SiO2(101) (α-cristobalite, 4.9 single silanols/nm²), reaction O-AlMe(OH)* + H2O → O-Al(OH)2* + CH4 (co-reactant's ligand exchange; following O-H* + AlMe3 → O-AlMe2* + CH4 and then O-AlMe2* + H2O → O-AlMe(OH)* + CH4; the grafted Al is bonded to one O and one OH of the surface), periodic cell with a 1.63 nm² cross section by rev-vdW-DF2//r²SCAN+rVV10 (remark: r2SCAN+rVV10 missed its lab check on barriers) -> activation energy from the adsorbed state 1.29 eV, energy of the activated complex with the isolated reactants taken as zero 0.28 eV, reverse activation energy relative to the adsorbed products 1.71 eV